Relaxed structures from a DFT study of Ni substituting for Al at the Σ9 (221)[1-10] symmetric tilt grain boundary in CsCl-type RuAl

They can include metastable forms and reference structures, such as a clean host or a free molecule. Learned potentials proposed many of the starting structures, and made any amorphous part.

A periodic cell (Al71NiRu72, net moment 0.5 μB), relaxed in r2SCAN with the first 21 atoms held:
144
Lattice="6.328 6.328 0 -6.328 6.328 0 0 0 24.4298" pbc="T T T"
Al 0 2.816 0
Ru -2.109 4.213 0
Ru 2.109 4.213 0
Al -4.219 5.723 0
Al 0 5.723 0
Al 4.219 5.723 0
Al -2.109 9.144 0
Al 2.109 9.144 0
Ru 0 10.541 0
Ru -4.219 7.875 1.265
Ru 0 7.875 1.265
Ru 4.219 7.875 1.265
Al -2.109 6.27 1.67
Al 2.109 6.27 1.67
Al 0 12.598 1.67
Al -2.109 6.27 22.76
Al 2.109 6.27 22.76
Al 0 12.598 22.76
Ru -4.219 7.875 23.165
Ru 0 7.875 23.165
Ru 4.219 7.875 23.165
Ru -4.218 4.904 2.191
Ru 0.001 4.905 2.189
Ru 4.219 4.905 2.189
Al -2.108 3.621 2.655
Al 2.111 3.621 2.654
Al 0.002 9.949 2.655
Ru 0.001 2.117 2.942
Ru -2.107 8.444 2.942
Ru 2.111 8.443 2.943
Al -4.218 7.01 3.685
Al 0.001 7.011 3.686
Al 4.22 7.01 3.686
Ru -2.107 5.635 4.168
Ru 2.11 5.637 4.166
Ru -0.001 11.963 4.167
Al 0 4.192 4.649
Al -2.109 10.52 4.649
Al 2.11 10.517 4.653
Ru -2.109 2.815 5.097
Ru 2.109 2.816 5.094
Ru 0.001 9.143 5.097
Al -0.001 1.439 5.561
Al -2.108 7.767 5.562
Al 2.11 7.767 5.576
Ru -4.218 6.32 6.112
Ru 0.01 6.325 6.115
Ru 4.21 6.325 6.116
Al -2.107 4.879 6.669
Al 2.11 4.884 6.666
Al 0 11.207 6.669
Ru 0.004 3.503 7.128
Ru -2.111 9.831 7.128
Ru 2.111 9.825 7.141
Al -2.115 2.129 7.562
Al 2.111 2.122 7.563
Al 0.007 8.456 7.562
Ru -0.004 0.69 8.067
Ru -2.103 7.018 8.067
Ru 2.111 6.985 8.138
Al -4.218 5.65 8.535
Al -0.011 5.625 8.537
Al 4.232 5.624 8.537
Ru -2.107 4.197 9.301
Ru 2.11 4.236 9.29
Ru 0 10.524 9.301
Al 0.004 2.714 9.568
Al -2.113 9.042 9.567
Al 2.11 9.021 9.587
Ru 0.021 7.735 9.995
Ru 4.2 7.735 9.995
Ru -4.218 7.77 10.022
Al -0.005 0.063 10.555
Al -2.103 6.391 10.554
Ni 2.11 6.322 10.66
Ru -4.217 4.786 10.948
Ru 0.025 4.785 10.949
Ru 4.198 4.785 10.95
Ru -0.009 2.12 12.203
Al 2.11 3.523 12.216
Al -4.219 6.946 12.208
Al 0.06 6.941 12.182
Al 4.158 6.941 12.182
Ru -2.1 8.448 12.203
Ru 2.109 8.486 12.202
Al -2.105 3.534 12.268
Al -0.003 9.862 12.271
Ru -4.218 4.803 13.477
Ru 0.012 4.795 13.475
Ru 4.207 4.795 13.476
Al -0.01 0.07 13.869
Al -2.1 6.398 13.868
Al 2.109 6.394 13.874
Ru -4.219 7.769 14.394
Ru 0.002 7.758 14.38
Ru 4.216 7.759 14.38
Al -0.005 2.717 14.856
Al -2.105 9.045 14.856
Al 2.109 9.047 14.853
Ru -2.109 4.225 15.148
Ru -0.001 10.553 15.147
Ru 2.109 4.223 15.15
Al -4.219 5.66 15.891
Al -0.002 5.658 15.89
Al 4.22 5.658 15.89
Ru 0 0.704 16.368
Ru -2.109 7.032 16.368
Ru 2.109 7.03 16.369
Al -2.11 2.145 16.845
Al 0 8.473 16.845
Al 2.109 2.144 16.855
Ru -0.001 3.52 17.3
Ru -2.109 9.849 17.3
Ru 2.109 9.849 17.298
Al -2.11 4.891 17.762
Al 2.109 4.891 17.764
Al 0 11.219 17.762
Ru -4.219 6.335 18.319
Ru -0.001 6.336 18.317
Ru 4.219 6.337 18.317
Al 0 1.453 18.869
Al -2.11 7.781 18.869
Al 2.109 7.781 18.868
Ru -2.109 2.822 19.33
Ru 2.109 2.823 19.333
Ru 0 9.15 19.33
Al -0.001 4.198 19.78
Al -2.109 10.526 19.78
Al 2.109 10.524 19.779
Ru -2.11 5.641 20.262
Ru 2.109 5.642 20.262
Ru 0 11.969 20.262
Al -4.219 7.016 20.746
Al 0 7.016 20.745
Al 4.218 7.016 20.745
Ru -0.001 2.119 21.488
Ru -2.109 8.447 21.488
Ru 2.11 8.447 21.488
Al -2.109 3.624 21.773
Al 2.109 3.624 21.775
Al 0 9.951 21.774
Ru -4.219 4.908 22.239
Ru 0 4.908 22.239
Ru 4.219 4.907 22.239

A periodic cell (Al71NiRu72), relaxed in r2SCAN with the first 21 atoms held:
144
Lattice="6.328 6.328 0 -6.328 6.328 0 0 0 24.4298" pbc="T T T"
Al 0 2.816 0
Ru -2.109 4.213 0
Ru 2.109 4.213 0
Al -4.219 5.723 0
Al 0 5.723 0
Al 4.219 5.723 0
Al -2.109 9.144 0
Al 2.109 9.144 0
Ru 0 10.541 0
Ru -4.219 7.875 1.265
Ru 0 7.875 1.265
Ru 4.219 7.875 1.265
Al -2.109 6.27 1.67
Al 2.109 6.27 1.67
Al 0 12.598 1.67
Al -2.109 6.27 22.76
Al 2.109 6.27 22.76
Al 0 12.598 22.76
Ru -4.219 7.875 23.165
Ru 0 7.875 23.165
Ru 4.219 7.875 23.165
Ru -4.217 4.907 2.19
Ru 0.001 4.907 2.19
Ru 4.218 4.907 2.19
Al -2.107 3.623 2.655
Al 2.11 3.623 2.655
Al 0.001 9.951 2.651
Ru 0.001 2.118 2.941
Ru -2.109 8.446 2.941
Ru 2.112 8.447 2.942
Al -4.218 7.013 3.687
Al 0 7.013 3.681
Al 4.219 7.013 3.687
Ru -2.108 5.639 4.168
Ru 2.109 5.639 4.168
Ru 0 11.966 4.165
Al 0 4.191 4.646
Al -2.109 10.525 4.651
Al 2.11 10.525 4.651
Ru -2.109 2.82 5.098
Ru 2.109 2.82 5.098
Ru 0 9.147 5.091
Al 0 1.445 5.559
Al -2.109 7.775 5.566
Al 2.109 7.775 5.566
Ru -4.214 6.332 6.116
Ru 0 6.326 6.106
Ru 4.213 6.332 6.116
Al -2.108 4.886 6.67
Al 2.108 4.886 6.67
Al 0 11.211 6.661
Ru 0 3.511 7.128
Ru -2.112 9.842 7.131
Ru 2.113 9.843 7.131
Al -2.112 2.135 7.578
Al 2.112 2.136 7.578
Al 0 8.462 7.554
Ru 0 0.687 8.057
Ru -2.097 7.021 8.076
Ru 2.097 7.021 8.076
Al -4.216 5.644 8.541
Al 4.216 5.644 8.54
Al 0 5.653 8.534
Ru -2.085 4.217 9.295
Ru 2.084 4.217 9.296
Ru -0.002 10.516 9.277
Al -0.001 2.694 9.561
Al -2.124 9.042 9.563
Al 2.122 9.042 9.563
Ru -4.216 7.746 10.035
Ru 4.215 7.746 10.034
Ru 0 7.796 10.07
Al 0 0.045 10.543
Al -2.085 6.394 10.579
Al 2.085 6.395 10.579
Ru -4.207 4.783 10.956
Ru 0.002 4.785 10.992
Ru 4.21 4.783 10.955
Ru -0.001 2.108 12.216
Al -2.131 3.468 12.203
Al 2.131 3.468 12.206
Ni 0.002 6.845 12.218
Al -4.221 6.933 12.216
Al 4.219 6.934 12.215
Ru -2.064 8.435 12.216
Ru 2.062 8.437 12.216
Al -0.001 9.874 12.212
Ru -0.002 4.78 13.439
Ru -4.207 4.782 13.475
Ru 4.207 4.783 13.474
Al -0.001 0.046 13.887
Al -2.085 6.397 13.851
Al 2.084 6.396 13.852
Ru -4.216 7.746 14.397
Ru 4.215 7.746 14.396
Ru 0 7.801 14.362
Al 0 2.692 14.872
Al -2.125 9.043 14.867
Al 2.124 9.042 14.869
Ru -2.084 4.218 15.131
Ru 2.083 4.218 15.131
Ru 0 10.516 15.15
Al -4.216 5.644 15.89
Al 4.215 5.644 15.889
Al 0 5.654 15.895
Ru 0 0.686 16.375
Ru -2.097 7.022 16.354
Ru 2.097 7.021 16.354
Al -2.112 2.136 16.852
Al 2.111 2.136 16.852
Al 0 8.462 16.878
Ru 0 3.513 17.302
Ru -2.113 9.843 17.299
Ru 2.112 9.843 17.3
Al -2.108 4.885 17.759
Al 2.108 4.885 17.759
Al 0 11.21 17.768
Ru -4.214 6.331 18.314
Ru 0 6.325 18.324
Ru 4.213 6.331 18.314
Al 0 1.446 18.872
Al -2.109 7.775 18.864
Al 2.108 7.775 18.864
Ru -2.11 2.819 19.331
Ru 2.109 2.819 19.331
Ru 0 9.146 19.339
Al -0.001 4.19 19.784
Al -2.11 10.523 19.779
Al 2.109 10.523 19.779
Ru -2.109 5.638 20.262
Ru 2.108 5.638 20.261
Ru -0.001 11.966 20.264
Al -4.218 7.013 20.743
Al 0 7.013 20.749
Al 4.218 7.013 20.743
Ru 0 2.116 21.488
Ru -2.11 8.446 21.489
Ru 2.11 8.446 21.49
Al -2.108 3.622 21.774
Al 2.108 3.622 21.774
Al 0 9.952 21.778
Ru -4.217 4.906 22.239
Ru 0 4.906 22.24
Ru 4.217 4.907 22.239

A periodic cell (Al71NiRu72, net moment 1.2 μB), relaxed in r2SCAN with the first 21 atoms held:
144
Lattice="6.328 6.328 0 -6.328 6.328 0 0 0 24.4298" pbc="T T T"
Al 0 2.816 0
Ru -2.109 4.213 0
Ru 2.109 4.213 0
Al -4.219 5.723 0
Al 0 5.723 0
Al 4.219 5.723 0
Al -2.109 9.144 0
Al 2.109 9.144 0
Ru 0 10.541 0
Ru -4.219 7.875 1.265
Ru 0 7.875 1.265
Ru 4.219 7.875 1.265
Al -2.109 6.27 1.67
Al 2.109 6.27 1.67
Al 0 12.598 1.67
Al -2.109 6.27 22.76
Al 2.109 6.27 22.76
Al 0 12.598 22.76
Ru -4.219 7.875 23.165
Ru 0 7.875 23.165
Ru 4.219 7.875 23.165
Ru -4.218 4.908 2.189
Ru 0 4.907 2.19
Ru 4.219 4.907 2.189
Al -2.108 3.623 2.654
Al 2.11 3.623 2.654
Al 0.001 9.951 2.654
Ru 0.001 2.117 2.944
Ru -2.108 8.446 2.941
Ru 2.111 8.446 2.941
Al -4.218 7.013 3.685
Al 0.001 7.013 3.684
Al 4.219 7.013 3.685
Ru -2.109 5.639 4.166
Ru 2.11 5.639 4.166
Ru 0 11.967 4.167
Al 0 4.194 4.649
Al -2.109 10.523 4.647
Al 2.11 10.523 4.647
Ru -2.109 2.819 5.096
Ru 2.109 2.819 5.096
Ru 0 9.148 5.094
Al 0 1.446 5.566
Al -2.109 7.777 5.558
Al 2.109 7.777 5.558
Ru -4.217 6.33 6.113
Ru 0 6.328 6.111
Ru 4.217 6.33 6.113
Al -2.108 4.883 6.666
Al 2.109 4.883 6.665
Al 0.001 11.215 6.666
Ru 0.001 3.513 7.133
Ru -2.108 9.843 7.124
Ru 2.11 9.843 7.125
Al -2.108 2.137 7.573
Al 2.11 2.136 7.573
Al 0.001 8.465 7.566
Ru 0 0.694 8.07
Ru -2.107 7.019 8.058
Ru 2.109 7.019 8.058
Al -4.221 5.648 8.541
Al 0 5.648 8.54
Al 4.222 5.647 8.54
Ru -2.12 4.218 9.293
Ru 2.119 4.218 9.292
Ru 0 10.526 9.293
Al -0.001 2.715 9.578
Al -2.11 9.036 9.553
Al 2.11 9.036 9.554
Ru -4.218 7.758 10.034
Ru 0.001 7.769 10.029
Ru 4.218 7.757 10.034
Al 0.001 0.036 10.576
Al -2.104 6.401 10.553
Al 2.105 6.401 10.553
Ru -4.218 4.776 10.957
Ru 0.003 4.805 10.956
Ru 4.221 4.776 10.957
Ru 0 2.113 12.215
Al -2.094 3.53 12.218
Al 2.095 3.528 12.218
Al -4.202 6.945 12.215
Al 4.202 6.944 12.215
Al 0 6.979 12.217
Ru -2.085 8.507 12.215
Ru 2.085 8.507 12.216
Ni 0 9.988 12.178
Ru -4.23 4.771 13.47
Ru 0.001 4.805 13.477
Ru 4.23 4.771 13.47
Al 0 0.039 13.855
Al -2.107 6.4 13.877
Al 2.108 6.4 13.878
Ru -4.218 7.757 14.396
Ru 0 7.766 14.408
Ru 4.219 7.756 14.396
Al 0 2.714 14.854
Al -2.112 9.034 14.878
Al 2.112 9.034 14.878
Ru -2.119 4.218 15.136
Ru 2.119 4.218 15.137
Ru 0 10.524 15.135
Al -4.22 5.645 15.887
Al 0 5.648 15.893
Al 4.221 5.645 15.887
Ru 0 0.692 16.361
Ru -2.109 7.018 16.374
Ru 2.109 7.018 16.374
Al -2.108 2.136 16.857
Al 2.109 2.136 16.857
Al 0 8.464 16.867
Ru 0 3.513 17.297
Ru -2.11 9.843 17.306
Ru 2.11 9.843 17.306
Al -2.108 4.881 17.764
Al 2.108 4.881 17.764
Al 0.001 11.213 17.763
Ru -4.217 6.329 18.316
Ru 0 6.326 18.32
Ru 4.218 6.329 18.316
Al 0 1.445 18.864
Al -2.108 7.776 18.873
Al 2.109 7.776 18.873
Ru -2.109 2.817 19.334
Ru 2.109 2.817 19.334
Ru 0.001 9.147 19.337
Al 0 4.191 19.782
Al -2.11 10.522 19.784
Al 2.11 10.522 19.784
Ru -2.109 5.637 20.263
Ru 2.109 5.637 20.264
Ru 0 11.967 20.262
Al -4.219 7.012 20.745
Al 0 7.012 20.747
Al 4.218 7.012 20.744
Ru 0 2.116 21.488
Ru -2.11 8.445 21.49
Ru 2.11 8.445 21.49
Al -2.109 3.622 21.775
Al 2.109 3.622 21.776
Al 0 9.951 21.776
Ru -4.218 4.906 22.241
Ru 0 4.905 22.24
Ru 4.218 4.907 22.24

A periodic cell (Al71NiRu72), relaxed in r2SCAN with the first 21 atoms held:
144
Lattice="6.328 6.328 0 -6.328 6.328 0 0 0 24.4298" pbc="T T T"
Al 0 2.816 0
Ru -2.109 4.213 0
Ru 2.109 4.213 0
Al -4.219 5.723 0
Al 0 5.723 0
Al 4.219 5.723 0
Al -2.109 9.144 0
Al 2.109 9.144 0
Ru 0 10.541 0
Ru -4.219 7.875 1.265
Ru 0 7.875 1.265
Ru 4.219 7.875 1.265
Al -2.109 6.27 1.67
Al 2.109 6.27 1.67
Al 0 12.598 1.67
Al -2.109 6.27 22.76
Al 2.109 6.27 22.76
Al 0 12.598 22.76
Ru -4.219 7.875 23.165
Ru 0 7.875 23.165
Ru 4.219 7.875 23.165
Ru -4.218 4.908 2.186
Ru 0.001 4.908 2.19
Ru 4.218 4.908 2.19
Al -2.107 3.625 2.652
Al 2.111 3.622 2.653
Al 0.001 9.952 2.651
Ru 0.001 2.118 2.942
Ru -2.106 8.446 2.942
Ru 2.111 8.447 2.941
Al -4.218 7.008 3.688
Al 0.001 7.014 3.687
Al 4.22 7.014 3.687
Ru -2.104 5.639 4.167
Ru 2.11 5.637 4.164
Ru -0.004 11.967 4.167
Al 0.002 4.19 4.648
Al -2.109 10.519 4.648
Al 2.11 10.527 4.637
Ru -2.115 2.824 5.096
Ru 2.11 2.813 5.096
Ru 0.007 9.152 5.095
Al 0 1.445 5.564
Al -2.108 7.773 5.564
Al 2.11 7.775 5.554
Ru -4.218 6.315 6.119
Ru 0.011 6.328 6.114
Ru 4.21 6.328 6.115
Al -2.108 4.884 6.664
Al 2.111 4.878 6.661
Al 0.001 11.211 6.663
Ru 0.003 3.514 7.131
Ru -2.109 9.842 7.13
Ru 2.111 9.828 7.153
Al -2.101 2.138 7.566
Al 2.111 2.129 7.572
Al -0.006 8.466 7.565
Ru -0.004 0.682 8.067
Ru -2.103 7.01 8.067
Ru 2.111 7.058 8.062
Al -4.217 5.631 8.549
Al 0.015 5.658 8.537
Al 4.205 5.658 8.537
Ru -2.129 4.188 9.276
Ru 2.11 4.218 9.263
Ru 0.021 10.516 9.275
Al 0.011 2.702 9.562
Al -2.119 9.03 9.562
Ni 2.11 9.084 9.556
Ru -4.217 7.742 10.029
Ru 0.031 7.789 10.018
Ru 4.19 7.789 10.019
Al 0.009 0.042 10.547
Al -2.115 6.37 10.547
Al 2.11 6.402 10.53
Ru -0.028 4.783 10.935
Ru 4.253 4.783 10.935
Ru -4.216 4.74 10.959
Al 2.11 3.518 12.119
Ru -0.003 2.116 12.2
Al -4.218 6.949 12.216
Al -0.001 6.93 12.199
Al 4.22 6.929 12.2
Ru -2.105 8.444 12.2
Ru 2.109 8.434 12.204
Al -2.111 3.509 12.258
Al 0.004 9.837 12.259
Ru -4.218 4.804 13.462
Ru 0.015 4.781 13.475
Ru 4.204 4.781 13.476
Al -0.005 0.061 13.882
Al -2.103 6.389 13.882
Al 2.11 6.394 13.873
Ru -4.218 7.753 14.404
Ru 0.003 7.752 14.391
Ru 4.216 7.753 14.391
Al 2.109 9.044 14.85
Al -0.005 2.705 14.861
Al -2.103 9.033 14.861
Ru 2.11 4.209 15.139
Ru 0 10.546 15.15
Ru -2.109 4.217 15.15
Al -4.218 5.646 15.894
Al 0.001 5.648 15.889
Al 4.219 5.649 15.89
Ru 0.001 0.694 16.376
Ru -2.108 7.022 16.376
Ru 2.11 7.025 16.37
Al -2.108 2.139 16.851
Al 2.11 2.139 16.859
Al 0 8.467 16.85
Ru -0.001 3.515 17.302
Ru -2.109 9.843 17.302
Ru 2.11 9.84 17.3
Al -2.11 4.883 17.766
Al 2.109 4.885 17.761
Al 0.001 11.211 17.766
Ru -4.218 6.331 18.32
Ru 0.001 6.331 18.317
Ru 4.218 6.331 18.317
Al 0 1.449 18.873
Al -2.11 7.777 18.873
Al 2.11 7.777 18.872
Ru -2.108 2.818 19.333
Ru 2.11 2.82 19.334
Ru 0 9.146 19.333
Al 0 4.195 19.782
Al -2.109 10.523 19.782
Al 2.109 10.521 19.781
Ru -2.11 5.638 20.263
Ru 2.109 5.638 20.262
Ru 0 11.966 20.263
Al -4.219 7.013 20.746
Al 0 7.012 20.746
Al 4.219 7.013 20.746
Ru 0 2.118 21.488
Ru -2.109 8.446 21.489
Ru 2.109 8.446 21.489
Al -2.109 3.622 21.775
Al 2.109 3.623 21.776
Al 0 9.951 21.775
Ru -4.218 4.906 22.239
Ru 0 4.906 22.24
Ru 4.219 4.906 22.24
